With SevenNet-l3i5 (machine-learned potential), we obtain for Ti₄ZnCoN₂ in Amm2, #38 (remark: doubtful: the cell and its end members may not have kept one structure) a formation energy referenced to the Cmcm phases of Ti₂ZnN and Ti₂CoN of 25.40 meV atom⁻¹.